First-principles data

the reactant complex of the gas-phase oxidative addition Co(CO)3 + SiH2Cl2 → Co(SiH2Cl)Cl(CO)3, doublet / ωB97M-V//ωB97X-D3(BJ) (remark: not checked against measurements) / H(298 K) − ΣH(free reactants, 298 K) -59.0 kJ/mol
reaction SrBr2(g) → SrBr(g) + Br(g) / r2SCAN-D4//ωB97X-D3(BJ) (remark: not checked against measurements) / bond cleavage energy at 0 K 4.37 eV
gas-phase ligand exchange SiH(N(CH3)2)3 + AlH3 → SiH2(N(CH3)2)2 + AlH2(N(CH3)2) / transition-state theory with Eckart tunneling on r2SCAN-D4//ωB97X-D3(BJ) (remark: not checked against measurements; overstated, as the saddle lies below the reactants) / decadic logarithm of the reaction rate constant in cm³ per molecule per second at 100 °C in the high-pressure limit -9.4 / decadic logarithm of the reaction rate constant in cm³ per molecule per second at 200 °C in the high-pressure limit -9.4 / decadic logarithm of the reaction rate constant in cm³ per molecule per second at 300 °C in the high-pressure limit -9.8 / decadic logarithm of the reaction rate constant in cm³ per molecule per second at 400 °C in the high-pressure limit -10.4
the Σ3 (331)/(5 5 11)[1-10] asymmetric tilt grain boundary in fcc Ir / r2SCAN / minimum Ir-Ir internuclear distance 2.60 angstrom
the gas-phase dissociative ionization e⁻ + SeH(NMe2) → Se(NMe2) + H⁺ + 2 e⁻ / CCSD(T)//ωB97X-D3(BJ) (remark: not checked against measurements) / thermochemical threshold at 0 K 16.37 eV
Al (space group Fm-3m, no. 225), complex of off-centre F_Al with one N interstitial, 108-atom host supercell, solutes separated by 2.72 Å, no host atom adjacent to both, 3 aluminum atoms around F and 3 around N / r2SCAN / shortest nitrogen-aluminum distance 1.81 angstrom
Mg/Hf co-substituted wurtzite AlN with cation-site fractions of 8.33% Mg and 8.33% Hf, film orientation (0001), +3% biaxial strain, single quasi-random Al40Mg4Hf4N48 supercell, mono-domain / LDA (remark: the same calculation in r2SCAN+rVV10 missed its lab check) / d33,f along the film normal 15.85 pm/V
the gas-phase reaction Rh(allyl)(chd) + NH3 → Rh(NH2)(chd) + propene, chd: 1,3-cyclohexadiene / transition-state theory on ωB97M(2)//PBE0-D3(BJ) (remark: not checked against measurements; the saddle lies below the separated products; the barrier from the reactants' complex may be much higher) / log10 of the rate per molecule in s⁻¹ at a co-reactant partial pressure of 100 Pa and 200 °C -7.1 / log10 of the rate per molecule in s⁻¹ at a co-reactant partial pressure of 100 Pa and 300 °C -5.4 / log10 of the rate per molecule in s⁻¹ at a co-reactant partial pressure of 100 Pa and 400 °C -4.2
hydroxylated m-HfO2(-111) with terminal and bridging OH coverages of 2.3 and 2.3 nm⁻², Cl atom (bonded to Ta, and to Hf of the surface; Cl-Ta 2.48 Å, Cl-surface Hf 2.62 Å) of intact adsorbed TaCl5, surface coverage 0.76 nm⁻² / r2SCAN+rVV10 (remark: a bond of the surface opens) / height above the topmost non-hydrogen atom of the adsorbate-free surface 1.0 angstrom
the aqueous cleavage of the Si-N bond of Si(NH2)2(OH)-NHSiH3 (a cluster model of silicon nitride) by acid hydrolysis with H3O⁺, 3 further explicit waters, etchant at 1 mol/L, associative path / r2SCAN-D4/SMD//B3LYP-D4 (remark: this method missed its lab check) / ΔG_RC relative to isolated reactants (T = 25 °C) -24.2 kJ/mol / ΔG‡(TS1) vs. separated reactants (Si–O formation, 25 °C) -1.6 kJ/mol / Gibbs energy change from the separated reactants to the first intermediate (adduct) at 25 °C -22.3 kJ/mol / free energy at 25 °C of the second activated complex (3 hydrogen transfers) relative to the sum of the individual reactant free energies -15.5 kJ/mol / ΔG(IM2) relative to isolated reactants (adduct, T = 25 °C) -69.7 kJ/mol / ΔG(TS3, Si–O formation) vs. separated reactants at 25 °C -20.0 kJ/mol
amorphous In-Ga-Zn oxide (In:Ga:Zn = 3:1:2), In atom (bonded to 6 O at 2.06 to 2.63 Å), defect-free, quenched sample 6 / r2SCAN (remark: such values missed their lab check, which had only other elements; a learned potential made the glass) / ¹¹⁵In C_Q 280 MHz / quadrupolar asymmetry parameter η_Q 0.45
SiCl4 adsorbed on Si(111), with one H on each top Si atom, coverage 0.87 per nm², intact / RPA@PBEsol//r2SCAN+rVV10 (remark: not checked against measurements) / adsorption energy (negative if bound) -0.23 eV
bare Cu(111), ordered monolayer of the amine C18H39N (R-NH2 → RNH2*, R = octadecyl), 4.55 molecules per nm², 1 per cell / rev-vdW-DF2 (remark: this kind of calculation missed its lab check) / monolayer height, measured from the uncoated surface's highest atom to the molecules' highest atom with H omitted 20.6 angstrom
F⁻ attack on a Ge(SiH3)3-SiH3 cluster representing SiGe with Ge–Si bond rupture in aqueous medium, direct mechanism with no adduct intermediate, 3 additional explicit waters, etchant concentration 1 mol/L / ωB97M-V/C-PCM//B3LYP-D4 (remark: this method missed its lab check) / ΔG_RC relative to isolated reactants (T = 25 °C) 42.6 kJ/mol / TS1 Gibbs energy minus the sum of the isolated reactant Gibbs energies (Ge-F formation, Ge-Si scission, T = 25 °C) 177.7 kJ/mol / Gibbs free energy change from the separated reactants to the bond-cleaved intermediate bearing a new group on the central atom at 25 °C 173.0 kJ/mol / Gibbs free energy ΔG at 25 °C of the second transition state, in which the Ge–O bond forms and hydrogen is transferred, referenced to infinitely separated reactants 180.9 kJ/mol / ΔG(separated reactants → product complex) at 25 °C 67.5 kJ/mol
GaAl7N8 (space group Cm, no. 8), Mg incorporated on the Al sublattice (Mg_Al), ordered alloy, Wyckoff position 2a, coordinated by 4 N at an average distance of 1.90 Å / HSE06 / nearest-neighbour Mg–N distance, charge state 0 1.99 angstrom / Mg off-site displacement, q = 0 0.11 angstrom / nearest-neighbour Mg–N distance, charge state -1 2.02 angstrom / Mg off-site displacement, q = -1 0.01 angstrom
La/Ga co-doped ZrO2 (3.12/3.12 cat.%, antipolar o-phase, Pbca) with 1.56% of its O sites vacant for charge balance, zero stress, one Zr30LaGaO63 special quasirandom structure (SQS) / r2SCAN+rVV10 / cell volume divided by the number of cation sites 33.73 Å³
the reaction Ru(C2H5)* → Ru(CH3CH)* + H* on Ru(0001) / r2SCAN+rVV10//rev-vdW-DF2 (remark: this method puts whole depositions too far uphill) / Δ_rE for separately adsorbed species -0.25 eV
oxygen interstitial (O_i) in a-In-Ga-Zn-O with In:Ga:Zn = 4:1:1, peroxide dumbbell when relaxed at charge 0, O–In bonds of 2.15/2.37 Å at one end and 2.15/2.28/2.38 Å at the other / HSE06 (remark: a learned potential made the glass; not checked against measurements, and a related check on crystals missed; one site in one model) / (-2/0) level relative to the valence band maximum 1.76 eV
TiSi2 (space group Fddd), C54 structure, axes b < a < c, in tension along [011], other stresses relaxed / r2SCAN (remark: past the first instability in r2SCAN) / smallest Christoffel matrix eigenvalue ρv² over all directions at 12.5% tensile strain -5.0 GPa / smallest Christoffel matrix eigenvalue ρv² over all directions at 15% tensile strain -223.1 GPa
SiO2(101) (α-cristobalite, single SiOH: 4.9 nm⁻²), C atom (bonded to H, O and 2 C; one of 4 alike) of intact adsorbed Hf(OiPr)4, surface coverage 0.61 nm⁻² / r2SCAN ΔSCF on r2SCAN+rVV10 geometries (remark: not checked against measurements; at best metastable, as a reacted form is lower) / core-level C 1s binding-energy shift (relative to C bonded to H, O and 2 C in gaseous Hf(OiPr)4) -0.16 eV / initial-state part of the C 1s shift (relative to C bonded to H, O and 2 C in gaseous Hf(OiPr)4) 0.32 eV / final-state (screening) part of the C 1s shift (relative to C bonded to H, O and 2 C in gaseous Hf(OiPr)4) -0.48 eV
a-In2O3, O atom (neighbours In at 2.04 Å (which has 5 O), In at 2.07 Å (5 O), In at 2.16 Å (5 O); 2.89 Å from the defect) at an O vacancy (charge 0; the missing O was bonded to 4 In; nearest metals In at 1.6 Å, In at 2.1 Å, In at 2.1 Å and In at 2.7 Å), 1 eV smearing, energy calibration from the experimental ZnO peak position / r2SCAN with half a core hole (remark: such values missed their lab check; a learned potential made the glass; it may ionize in a larger cell) / photon energy at which the O K-edge absorption cross section first reaches 0.25 Mb 530.95 eV / spectral centroid E_c of the oxygen K-edge absorption in the range 528 to 548 eV 538.23 eV / E_peak (O K-edge XAS, peak 1 of 3) 533.0 eV / energy position of oxygen K-edge XANES peak 2 of 3 537.0 eV / E_peak (O K-edge absorption, peak 3 of 3) 543.7 eV
gadolinium-doped GaN, hexagonal BN-like polymorph with planarity enforced, 25% cation-site doping, zero stress, one Ga36Gd12N48 special quasirandom structure (SQS) / r2SCAN+rVV10 / Q_Bader(Ga), mean 1.64 e / Q_Bader(Gd), mean 1.90 e / Q_Bader(N), mean -1.70 e
single-layer BN stacked on polar single-layer In2Te3 with the α-In2Se3 structure, √3×√3 on 1×1 cells, rotated by 30°, the polar layer strained to fit, as the polar layer's dipole switches from away from BN to toward it / HSE06 on r2SCAN+rVV10 geometries (remark: not checked against measurements) / change in the BN valence band edge measured from the polar layer's valence band edge -1.012 eV / change in the atom-averaged electrostatic potential difference V(BN) − V(polar layer) 1.006 V
CsCl-type RuAl(110)/28.6 O atoms per nm²/CsCl-type RuAl(110) junction, written bottom/top, parallel close-packed rows / PBEsol + Landauer transport (remark: the same calculation in r2SCAN missed its lab check on sharp joins of pure metals; an idealized interface; tunneling, so only an order of magnitude; its magnetic state is unsure; a lower structure may exist) / spin-up specific resistance 360 fΩ m² / AR_↓ 360 fΩ m²
clean AlN(10-10) surface after uptake of 8.6 Cl atoms/nm², 0.93 nm² supercell / HSE06//r2SCAN+rVV10 (remark: a rebuilt layer, which a real surface needn't reach) / valence band maximum of the slab's upper half relative to vacuum -8.15 eV / LUMO level of the upper half of the slab relative to vacuum -5.26 eV
one adsorbed Rh atom at a B-type step (triangular microfacet) of Rh(111) with an alternating Rh–Ag step edge / transition-state theory on PBEsol (remark: the same calculation in r2SCAN+rVV10 missed its lab check on barriers; the adatom is metastable, as it's lower once it enters or rearranges the surface; the added element's arrangement is assumed; the prefactor is assumed, and may be tenfold off) / Γ_ex per path for step descent at 25 °C 500000 s⁻¹ / Γ_ex per path for step descent at 100 °C 1.1e+07 s⁻¹ / Γ_ex per path for step descent at 250 °C 3.5e+08 s⁻¹ / Γ_ex per path for step descent at 400 °C 2.4e+09 s⁻¹
ferroelectric Pca2_1 HfO2(001) film sandwiched between Al(111) electrodes under short-circuit conditions, MFM stack with abrupt interfaces, single-domain FE of 8 cation layers, FCC aluminum strained to the FE lattice, P counted from nonpolar cubic fluorite / PBEsol on r2SCAN+rVV10 geometries (remark: the same calculation in HSE06 missed its lab check; the electrode is strained by up to 7.3%) / φ_Bn at the interface where P points from the electrode into the film 1.53 eV / Schottky barrier for electrons Φ_Bn (P toward the contact) 1.57 eV / hole Schottky barrier height with polarization pointing away from the interface 2.84 eV / hole barrier Φ_h at the interface with positive bound polarization charge 2.80 eV
zincite (ZnO), vacancy–Sn defect pair (v_Zn–Sn_Zn), charge +2, spin 1, about Cs symmetry, nucleus: Sn with 5 O at 1.93 to 2.33 Å, part of the defect, 4.42 Å from the atom with the most spin / HSE06 / ∫(ρ↑ − ρ↓) dV over the atom's Voronoi cell 0.000 electrons
regular Zn-O bond near the boundary between an amorphous SiO2 layer and its amorphous InGaZnO4 underlayer (model 2), 0.1 Å into the amorphous SiO2 from interface 1, total charge 0, reaction: Zn-O + H2 → Zn-H + H-O / r2SCAN+rVV10 (remark: one path at one site in one model; may include a change elsewhere in the stack; not checked against measurements) / initial-state energy, E_IS, with the lone neutral site and H2 in the gas phase as the energy zero 0.04 eV / E_TS − E(site⁰) − E(H2, gas) 1.51 eV / E_FS relative to neutral site + H2(g) 0.22 eV
4H-SiC (space group P63mc), Fe on Si's site, 4H polytype, charge +1, spin 3/2, on the hexagonal site of Si, about C3v symmetry, nucleus: Si with 4 C at 1.88 to 1.89 Å, 3.08 Å from the atom with the most spin, mean of 3 alike / DD-PBE0 on HSE06 geometries (remark: the ground state is unsure) / ∫(ρ↑ − ρ↓) dV over the atom's Voronoi cell 0.017 electrons
gas-phase conversion of WOF4 to WO(HCOO)F3 via protonolysis by HCOOH with release of HF / collision-limit rate theory on r2SCAN-D4//ωB97X-D3(BJ) (remark: the same calculation in ωB97M-V missed its lab check on rates; no saddle was found, and the real rate may be far lower) / upper bound on log10(k_∞/cm³ molecule⁻¹ s⁻¹) at 100 °C -13.5 / upper bound on log10(k_∞/cm³ molecule⁻¹ s⁻¹) at 200 °C -12.8 / upper bound on log10(k_∞/cm³ molecule⁻¹ s⁻¹) at 300 °C -12.3 / upper bound on log10(k_∞/cm³ molecule⁻¹ s⁻¹) at 400 °C -11.9
non-crystalline In–Ga–Zn oxide with [In]:[Ga]:[Zn] = 1:1:2, O atom (bonded to 1 In, 1 Ga and 2 Zn; 3.79 Å from the defect) at an O vacancy (charge +2; the missing O was bonded to 2 In and 2 Zn; nearest metals Zn at 2.0 Å, In at 2.4 Å, In at 2.4 Å, Zn at 3.0 Å and Ga at 3.4 Å) / r2SCAN (remark: such values missed their lab check; a learned potential made the glass; includes a lasting rearrangement of the glass; the sign means little, as η is near 1) / ¹⁷O QCC (C_Q) 3.68 MHz / quadrupolar asymmetry parameter η_Q 0.93